First-principles data

Calculations on Al on Zn's site next to N on O's site in InGaZnO4 [P2/m] (Ga and Zn ordered in rows, charge +1, spin 1/2, on the O site with 2 Ga and 2 Zn at a mean 2.03 Å, about Cs symmetry, nucleus: In with 6 O at 2.15 to 2.23 Å, 3.19 Å from the atom with the most spin) with r²SCAN on HSE06 geometries yield a quadrupolar coupling constant C_Q of ¹¹⁵In of 124 MHz and a net spin within the atom's Voronoi cell of -0.002 electrons.